| Crystal | Symmetry | Functional | Formation enthalpy [eV atom⁻¹] |
|---|---|---|---|
| C7N | R3m, #160 | r2SCAN meta-GGA | 0.15 |